Q: What does PET-OMat-S (machine-learned potential) give for ZrTi3Si2 in Fmm2?
A: The ΔH_mix relative to Zr2Si (I4/mcm) and Ti2Si (I4/mcm) is 38.37 meV per atom.